First-principles data

## crocoite (PbCrO4), using the r²SCAN-relaxed structure
hybrid DFT (HSE06) results
calculated Eg (direct): 2.94 eV
measured: band gap 2.3 eV

## cubic Y2O3
revPBE results
calculated Eg (direct): 4.23 eV
measured: band gap 5.7 eV